| formula | space group | case | functional | remark | result |
|---|---|---|---|---|---|
| B on S's site in free-standing monolayer 2H-MoS2 | - | - | rev-vdW-DF2 | not checked against measurements | formation energy when neutral (from α-B and α-S) 4.01 eV |
| CH3NCH2 adsorbed on Sc/Si-terminated ScSi(010) (axes c < a < b) | - | - | RPBE//rev-vdW-DF2 | the same calculation in rev-vdW-DF2 missed its lab check on binding energies; the program warned about an electronic state | harmonic Gibbs free energy of adsorption at 10 Pa and 200 °C 0.14 eV; harmonic Gibbs free energy of adsorption at 10 Pa and 300 °C 0.39 eV; harmonic Gibbs free energy of adsorption at 10 Pa and 400 °C 0.64 eV |
| tetragonal zirconium trialuminide | I4/mmm, no. 139 | tI16 (D0_23) structure, exact stoichiometry | RPBE + transition-state theory with r²SCAN vibrations | the same calculation in r2SCAN missed its lab check on diffusion in compounds; a lower path may exist | activation energy for net-transport (non-tracer) diffusion of Al along the c axis at 300 °C 2.46 eV; log₁₀(D$_c$ / cm² s⁻¹) for net Al transport at 100 °C (non-tracer) -34.6; log₁₀(D$_c$ / cm² s⁻¹) for net Al transport at 300 °C (non-tracer) -23.0; log₁₀(D$_c$ / cm² s⁻¹) for net Al transport at 400 °C (non-tracer) -19.8 |
| rutile TiO$_2$ with 1 Ti replaced by Al and 1 by Ta in a supercell of 8 formula units | - | most energetically favorable configuration examined, (110) film with +2% biaxial misfit strain, symmetry P1 | r²SCAN+rVV10 | not checked against measurements; for one orientation of the dopants | strain energy relative to the unstrained cell 41.4 meV per formula unit; avg. in-plane stress (tensile +, compressive −) 9.5 GPa |
| tetragonal (P42/nmc) ZrO2 with Ce on 12.5% of the cation sites, with the dopants filling adjacent cation planes in turn, normal to the polar phase's b axis | - | stress-free, Zr28Ce4O64 cell | r²SCAN+rVV10 | this method missed its lab check | energy above the polar orthorhombic phase (Pca2_1) 5.7 meV per formula unit |
| Cu substituting for Al at the asymmetric 31° grain boundary (-5 -3 4)/(-3 2 1) in θ-CuAl2 | - | minimum-energy configuration among those tested, 3.63 antisite atoms/nm² | PBEsol + Landauer transport | the same calculation in r2SCAN missed its lab check on pure metals' clean boundaries | RA 1.05 fΩ m²; mean electron reflection probability for incidence from the ($\bar{5}$ $\bar{3}$ 4) grain 51.5 %; mean electron reflection probability for incidence from the ($\bar{3}$ 2 1) grain 49.9 %; Landauer conductance per unit area 0.4830 ×10¹⁵ S/m² |
| [Mn(NH$_3$)$_6$]²⁺(aq) | - | octahedral, spin multiplicity 6 | ωB97M-V/SMD//B3LYP-D4 with 12 explicit outer waters | - | net IAO charge on the outer-sphere waters 0.13 e |
| the reaction Ti(NH2)CpCl2* → TiCpCl2* + NH2* on N/Ti-terminated TiN(100) | - | - | RPBE//rev-vdW-DF2 | - | E$_{TS}$ − E$_{IS}$, with the adsorbed reactant as initial state 0.77 eV |
| TaC | Fm-3m | randomly placed B atoms on C sites, 12.0 per 100 lattice sites, or 24% of the C sites | r²SCAN on PBEsol geometries | - | approximate Ta share of the projected DOS at the Fermi level 82 %; approximate C share of the projected DOS at the Fermi level 13 %; approximate B share of the projected DOS at the Fermi level 5 % |
| wurtzite gallium(III) nitride | P6$_3$mc, no. 186 | interstitial N, charge +2, spin 1/2, about C1 symmetry, nucleus: Ga with 4 N at 1.91 to 1.96 Å, 4.64 Å from the atom with the most spin | PBEsol on HSE06 geometries | - | e²qQ/h for ⁶⁹Ga -11.5 MHz; local spin population from Voronoi analysis 0.004 electrons |
| Cd-substituted GaN (P63mc, Ga-site dopant fraction 2.78%, dopant concentration 1.2×10²¹ cm⁻³) | - | periodically doped with neutral impurities, r2SCAN cell parameters from before doping, excluding SOC | HSE06 on r²SCAN geometries | not checked against measurements; its carriers are neither clearly free nor bound; the valence band edge is ill-defined | energy of the lowest minority-spin VBM-derived level relative to the undoped VBM -0.148 eV; spectral weight of the lowest VBM-derived level (minority spin) 58 %; doping-induced valence-band-edge shift ΔE$_v$ for the second-lowest split component (minority spin) 0.570 eV; spectral weight of the second-lowest minority-spin level derived from the valence-band edge 37 % |
| CoSi | P213 | Ga on Si's site | RPBE | not checked against measurements | formation energy relative to the most stable Ga site in the extreme Co-rich limit, where a native defect has zero formation energy 0.00 eV; formation energy relative to the most stable Ga site in the extreme Si-rich limit, where a native defect has zero formation energy 0.00 eV; relative formation energy of Ga (most stable site = 0) at chemical potentials midway between the two limits 0.00 eV |
| the gas-phase ion-pair formation e⁻ + WCl3(NH2) → WCl3⁺ + NH2⁻ + e⁻ | - | - | ωB97M-V//ωB97X-D3(BJ) | not checked against measurements; a ground state's spin is unsure | thermochemical threshold at 0 K 11.23 eV |
| cubic scandium trialuminide | Pm$\bar{3}$m, no. 221 | interstitial B diffusion | r2SCAN | not checked against measurements | 3D migration energy barrier E$_m$ without zero-point correction 1.70 eV; E$_m$ (3D diffusion, with ZPE) 1.66 eV |
| 4H-SiC | P63mc | interstitial Fe, in its lowest form at each charge | HSE06 | not checked against measurements | formation energy change ΔE$_{form}$ of the defect in charge state 0 for a -1.5% hydrostatic change in cell volume 214 meV; formation energy change ΔE$_{form}$ of the defect in charge state 0 for a +1.5% hydrostatic change in cell volume -205 meV; strain-induced shift in formation energy under -2% in-plane biaxial strain on (001), charge state q = 0 559 meV; strain-induced shift in formation energy under +2% in-plane biaxial strain on (001), charge state q = 0 -534 meV; ΔE$_f$ (q = 0) at -1% strain under uniaxial stress along [100] 106 meV; ΔE$_f$ (q = 0) at +1% strain under uniaxial stress along [100] -110 meV |
| tetragonal tantalum trialuminide | I4/mmm, no. 139 | D022 structure, in tension along [001], other stresses relaxed | PBEsol | - | σ$_{true}$ at 1% tensile strain 2.66 GPa; σ$_{true}$ at 2.5% tensile strain 6.47 GPa; σ$_{true}$ at 5% tensile strain 12.3 GPa; σ$_{true}$ at 7.5% tensile strain 17.3 GPa; σ$_{true}$ at 10% tensile strain 21.5 GPa; σ$_{true}$ at 12.5% tensile strain 24.9 GPa |